AgAl₃Ti₂ (R3̄m), substitutional mercury impurity at the aluminum site (Hg_Al), 1/12 substitution by DFT-r2SCAN -> a-axis length 5.250 Å, cell length c 12.44 Å, average distance from the dopant site to its 6 nearest neighbors 2.661 Å, volume change per atom 1.623 %
HfTiS2Se2, sheet by DFT-r2SCAN -> a-axis length 3.610 Å, cell parameter along the b axis 6.248 Å, separation of the outermost nuclei along the surface normal 2.984 Å
In₂OSc₆ (Fm3̄m) by DFT-r2SCAN -> a-axis length 8.974 Å
ScIrBi (F-43m) by DFT-r2SCAN -> a-axis length 6.449 Å
Hf₃Pd₃Zn₂ (P6₃/mcm), substitutional lithium impurity at the palladium site (Li_Pd), 1/12 substitution by DFT-r2SCAN -> a-axis length 7.855 Å, cell length c 5.183 Å, average distance from the dopant site to its 11 nearest neighbors 2.810 Å, volume change per atom -0.220 %
AuY₂ (Pnma), substitutional cadmium impurity at the gold site (Cd_Au), 1/8 substitution by DFT-r2SCAN -> a-axis length 7.142 Å, cell parameter along the b axis 4.999 Å, cell length c 8.968 Å, average distance from the dopant site to its 7 nearest neighbors 3.117 Å, volume change per atom 0.938 %
Ca₃FeO₆Rh (R3̄c) by DFT-HSE06 -> a-axis length 9.153 Å, cell length c 10.74 Å; vs measured: a = 9.188, c = 10.775 Å (K4CdCl6 type)
AlO₄V (Pnc2) by DFT-HSE06 -> a-axis length 4.649 Å, cell parameter along the b axis 4.334 Å, cell length c 5.448 Å
YRh2Sn (I4/mmm), Al substituting for Sn, 1 in 8 by DFT-r2SCAN -> a-axis length 4.500 Å, cell length c 7.043 Å, average distance from the dopant site to its 14 nearest neighbors 3.006 Å, volume change per atom -0.938 %
Mg₃Sr₄ (Cmmm) by DFT-r2SCAN -> a-axis length 6.731 Å, cell parameter along the b axis 11.66 Å, cell length c 7.131 Å
As₃In₄N (P2₁), substitutional lead impurity at the indium site (Pb_In) (site 2 of 4), 1/16 substitution by DFT-r2SCAN -> a-axis length 7.204 Å, cell parameter along the b axis 7.193 Å, cell length c 7.113 Å, average distance from the dopant site to its 2 nearest neighbors 2.681 Å, volume change per atom 1.339 %
Cu₂Ga₉Y₃ (C2/m), substitutional tin impurity at the gallium site (Sn_Ga) (6-fold site), 1/18 substitution by DFT-r2SCAN -> a-axis length 12.88 Å, cell parameter along the b axis 10.11 Å, cell length c 4.149 Å, average distance from the dopant site to its 6 nearest neighbors 2.786 Å, volume change per atom 2.595 %
AlAsBa₂Pd₆ (R3̄m), substitutional gallium impurity at the aluminum site (Ga_Al), 1/4 substitution by DFT-r2SCAN -> a-axis length 6.680 Å, cell length c 17.05 Å, average distance from the dopant site to its 6 nearest neighbors 2.506 Å, volume change per atom 0.004 %
AlCCo₂Y (Cmcm), substitutional copper impurity at the cobalt site (Cu_Co), 1/12 substitution by DFT-r2SCAN -> a-axis length 3.801 Å, cell parameter along the b axis 10.59 Å, cell length c 6.795 Å, d_avg (doped site to nearest atom) 1.895 Å, volume change per atom 0.587 %
AlInPSb (P3m1) by DFT-r2SCAN -> a-axis length 4.218 Å, cell length c 7.076 Å
L12 Co₃Ta (Pm3̄m), substitutional beryllium impurity at the cobalt site (Be_Co), 4.17% Be-doped by DFT-r2SCAN -> a-axis length 3.598 Å, average distance from the dopant site to its 12 nearest neighbors 2.539 Å, volume change per atom -0.226 %
Zn4SSeTe2 (R3m), Sb substituting for Zn (next to 3 S and 1 Te), 1 in 16 by DFT-r2SCAN -> a-axis length 4.176 Å, cell length c 40.48 Å, average distance from the dopant site to its 4 nearest neighbors 2.849 Å, volume change per atom 2.789 %
VIr3 (Pm-3m), Ru substituting for Ir, 1 in 24 by DFT-r2SCAN -> a-axis length 3.808 Å, average distance from the dopant site to its 12 nearest neighbors 2.683 Å, volume change per atom -0.118 %
As₅In₈N₃ (I4̄m2), substitutional tellurium impurity at the arsenic site (Te_As) (site 2 of 2), 1/10 substitution by DFT-r2SCAN -> a-axis length 8.123 Å, cell length c 11.38 Å, average distance from the dopant site to its 4 nearest neighbors 2.784 Å, volume change per atom 1.854 %
Cd₄Se₇TeZn₄ (P3m1) by DFT-r2SCAN -> a-axis length 4.189 Å, cell length c 27.85 Å
AsPdY, (100) thin film, thickness: approx. 14 Å, indexing: ordered cell by DFT-PBEsol -> a-axis length 4.097 Å, cell parameter along the b axis 7.840 Å, average nearest-neighbor distance 2.653 Å, separation of the outermost nuclei along the surface normal 13.07 Å
ScCu6Si2 (P4/mmm), Lu substituting for Sc, 1 in 4 by DFT-r2SCAN -> a-axis length 3.873 Å, cell length c 7.966 Å, average distance from the dopant site to its 16 nearest neighbors 3.041 Å, volume change per atom 0.812 %
CrN₃TiW (P3m1), substitutional nickel impurity at the chromium site (Ni_Cr), 1/4 substitution by DFT-r2SCAN (remark: doubtful: the cells may be in different spin or electronic states, so their differences needn't come from the stated change) -> a-axis length 2.866 Å, cell length c 8.237 Å, average distance from the dopant site to its 6 nearest neighbors 2.199 Å, volume change per atom 3.989 %
Ga₂In₂PSb₃ (R3̄m) by DFT-r2SCAN -> a-axis length 4.007 Å, cell length c 41.49 Å, volumetric mass density 6.610 g/cm3, average nearest-neighbor distance 2.794 Å, minimum nearest-neighbour distance 2.757 Å